Computed values

Calculations on AlIn3P2AsSb (P1) with GW (G0W0@HSE06) yield a computed band gap of 1.4 eV.